Calculated properties

crystal  symmetry  functional  result
orthorhombic Ag2Rb2SiTe4  Ibam, No. 72  r2SCAN+rVV10  frequency of the lowest Γ-point optical mode 20 1/cm; highest optical phonon frequency for q → 0 including the nonanalytic term 369 1/cm
orthorhombic CuLu2TlS4  Cmcm, No. 63  r2SCAN+rVV10  frequency of the lowest Γ-point optical mode 29 1/cm; highest optical phonon frequency for q → 0 including the nonanalytic term 344 1/cm
orthorhombic Al2Be3Ni  Cmcm, No. 63  r²SCAN  frequency of the lowest Γ-point optical mode 168 1/cm; highest zone-centre vibrational wavenumber excluding the longitudinal-optical (LO) shift 709 1/cm
tetragonal AcBi2O4Cl  P4/mmm, No. 123  r2SCAN+rVV10  frequency of the lowest Γ-point optical mode 50 1/cm; highest optical phonon frequency for q → 0 including the nonanalytic term 516 1/cm
orthorhombic FeCsO2  P2_12_12_1, No. 19  r2SCAN+U  frequency of the lowest Γ-point optical mode 36 1/cm; highest zone-centre vibrational wavenumber excluding the longitudinal-optical (LO) shift 788 1/cm
SrZnGa  P63/mmc  r²SCAN  frequency of the lowest Γ-point optical mode 74 1/cm; highest zone-centre vibrational wavenumber excluding the longitudinal-optical (LO) shift 179 1/cm
Cs2MgFe(CN)6  Fm-3m  r2SCAN+rVV10  frequency of the lowest Γ-point optical mode 31 1/cm; highest optical phonon frequency for q → 0 including the nonanalytic term 2204 1/cm
ferroelectric tin hypothiodiphosphate  -  r2SCAN+rVV10  frequency of the lowest Γ-point optical mode 27 1/cm; highest zone-centre vibrational wavenumber excluding the longitudinal-optical (LO) shift 622 1/cm
K2Sc2GeSe5  R3m  r2SCAN+rVV10  frequency of the lowest Γ-point optical mode 40 1/cm; highest optical phonon frequency for q → 0 including the nonanalytic term 301 1/cm
potassium nitrate phase II  -  r2SCAN+rVV10  frequency of the lowest Γ-point optical mode 53 1/cm; highest zone-centre vibrational wavenumber excluding the longitudinal-optical (LO) shift 1474 1/cm
monoclinic CoF4 (cobalt tetrafluoride)  P2_1/c, No. 14  r2SCAN+U  frequency of the lowest Γ-point optical mode 78 1/cm; highest zone-centre vibrational wavenumber excluding the longitudinal-optical (LO) shift 790 1/cm
CoO(OH)  Pmn21  r2SCAN+rVV10  frequency of the lowest Γ-point optical mode 267 1/cm; highest optical phonon frequency for q → 0 including the nonanalytic term 1851 1/cm